First-principles data

## RhIn5 intermetallic (No. 140)
r2SCAN-L results
density of states within about 0.4 eV of the Fermi energy: 0.409 states/eV per atom

## MgLa3Bi5 (P63/mcm), Ge substituting for Bi (8-fold site), 1 in 20
r2SCAN+rVV10 results
density of states within about 0.4 eV of the Fermi energy: 0.567 states/eV per atom

## ZrAg2In intermetallic (No. 225), neutral Zr monovacancy, 32-atom simulation cell
DFT-r2SCAN results
density of states within about 0.4 eV of the Fermi energy: 0.334 states/eV per atom

## Nb4Te5S (No. 8)
DFT-PBEsol results
density of states within about 0.4 eV of the Fermi energy: 0.524 states/eV per atom

## platinum tantalum sulfide (PtTa2S6) (No. 12), Se dopant on a S site (site 2 of 3), 1 out of 18
DFT-r2SCAN results
density of states within about 0.4 eV of the Fermi energy: 0.101 states/eV per atom

## lanthanum rhodium aluminum germanide (La3RhAl3Ge2) (No. 157), neutral La monovacancy, 27-atom simulation cell
DFT (LDA) results
density of states within about 0.4 eV of the Fermi energy: 0.472 states/eV per atom

## tin germanide (Sn3Ge5) (No. 8), neutral Ge monovacancy (site 4 of 5), 32-atom simulation cell
DFT-r2SCAN results
density of states within about 0.4 eV of the Fermi energy: 0.186 states/eV per atom

## WMoSn intermetallic (No. 139)
DFT-PBEsol results
density of states within about 0.4 eV of the Fermi energy: 0.403 states/eV per atom

## Rh2ZnIn2 intermetallic (No. 127), neutral Zn-on-In antisite defect, 30-atom simulation cell
DFT (LDA) results
density of states within about 0.4 eV of the Fermi energy: 0.402 states/eV per atom

## Ni7Zn (Fm-3m)
DFT (LDA) results
density of states within about 0.4 eV of the Fermi energy: 1.415 states/eV per atom
spin polarization around the Fermi energy: -37.78 %
maximum local spin moment: 0.446 μ_B

## Pt5Se6Te4 (No. 156), Cl dopant on a Se site (site 4 of 6), 1 out of 18
r2SCAN+D3(BJ)-ATM results
density of states within about 0.4 eV of the Fermi energy: 0.309 states/eV per atom

## Ca6Cu2N4SO (No. 139)
vdW-DF3-opt2 results
density of states within about 0.4 eV of the Fermi energy: 0.471 states/eV per atom

## TiAl3 (P63/mmc), neutral Al-on-Ti antisite, 48-atom cell
MGGAC results
density of states within about 0.4 eV of the Fermi energy: 0.452 states/eV per atom

## HfMoCN (No. 157), Bi dopant on a Mo site (3-fold site), 1 out of 9
BEEF-vdW results
density of states within about 0.4 eV of the Fermi energy: 0.328 states/eV per atom

## L12 VCo3, Ir dopant on a Co site, 1 out of 24
HSE12s results
density of states within about 0.4 eV of the Fermi energy: 0.368 states/eV per atom

## Sr2LaCu9 intermetallic (No. 12), Li dopant on a Cu site (site 3 of 3), 1 out of 27
WC results
density of states within about 0.4 eV of the Fermi energy: 0.531 states/eV per atom

## Sr3Ag9In2 intermetallic (No. 12), Ca dopant on a Sr site (18-fold site), 1 out of 6
DFT-r2SCAN results
density of states within about 0.4 eV of the Fermi energy: 0.401 states/eV per atom

## magnesium vanadium iron oxide (Mg6VFeO8) (No. 123)
DFT (LDA) results
density of states within about 0.4 eV of the Fermi energy: 0.295 states/eV per atom
spin polarization around the Fermi energy: -14.82 %
maximum local spin moment: 3.301 μ_B

## hafnium zirconium aluminum carbide (Hf5ZrAl2C2) (No. 38)
DFT-PBEsol results
density of states within about 0.4 eV of the Fermi energy: 0.605 states/eV per atom
energy relative to the composition-weighted average of Zr3AlC and Hf3AlC in their Cmcm forms: 0.076 meV per atom

## platinum cobalt oxide (PtCoO2) (No. 166), In dopant on a Co site, 1 out of 7
DFT-r2SCAN results
density of states within about 0.4 eV of the Fermi energy: 0.158 states/eV per atom

## lanthanum yttrium antimonide (La3YSb4) (No. 65), neutral Y monovacancy, 32-atom simulation cell
DFT-PBEsol results
density of states within about 0.4 eV of the Fermi energy: 0.466 states/eV per atom

## YTaSe4 (C2/c)
DFT-PBEsol results
density of states within about 0.4 eV of the Fermi energy: 0.105 states/eV per atom

## Ti3TeSe2 (No. 12)
rev-vdW-DF2 results
remark: doubtful: it relaxed to a cell whose proportions differ from the given one's by over 8%
density of states within about 0.4 eV of the Fermi energy: 0.744 states/eV per atom
energy relative to the composition-weighted average of TiTe and TiSe in their P4/nmm forms: 9.878 meV per atom

## HfWSi (Pnma), K substituting for Hf, 1 in 8
r2SCAN+SOC results
density of states within about 0.4 eV of the Fermi energy: 0.288 states/eV per atom

## Zr3Ti3GeSi2 (No. 157)
DFT-PBEsol results
density of states within about 0.4 eV of the Fermi energy: 0.776 states/eV per atom

## Mo5RuAl2 intermetallic (No. 115), Zn dopant on an Al site, 1 out of 8
DFT-PBEsol results
density of states within about 0.4 eV of the Fermi energy: 0.558 states/eV per atom

## TiIrCo4 intermetallic (No. 216), Cu dopant on a Co site, 1 out of 16
DFT-PBEsol results
density of states within about 0.4 eV of the Fermi energy: 1.234 states/eV per atom
spin polarization around the Fermi energy: -49.22 %
net spin magnetization integrated over the cell: 21.47 μ_B
maximum local spin moment: 1.498 μ_B

## La2PtAl3 intermetallic (No. 166), neutral N interstitial defect, 24-atom simulation cell
DFT-r2SCAN results
density of states within about 0.4 eV of the Fermi energy: 0.502 states/eV per atom

## Sc3Fe4Ge2Si2 (No. 71)
DFT-PBEsol results
remark: not the ground state
density of states within about 0.4 eV of the Fermi energy: 0.903 states/eV per atom
spin polarization around the Fermi energy: -36.22 %
maximum local spin moment: 1.522 μ_B

## Nb2MoRu intermetallic (No. 123), neutral Ru-on-Mo antisite defect, 32-atom simulation cell
DFT-r2SCAN results
density of states within about 0.4 eV of the Fermi energy: 0.567 states/eV per atom

## B2 WMo, neutral Mo-on-W antisite defect, 32-atom simulation cell
r2SCAN-L results
density of states within about 0.4 eV of the Fermi energy: 0.536 states/eV per atom

## fcc copper, substitutional Be impurity, doped with 1.85% beryllium
PBEsol+D3(BJ) results
density of states within about 0.4 eV of the Fermi energy: 0.291 states/eV per atom